[PBEsol interface lineup with HSE06 bulk band edges including spin-orbit coupling] CoSi₂/Si (type A, 2/3 B in plane 2, doping 3 × 10²⁰ cm⁻³): electron SBH = 0.792 eV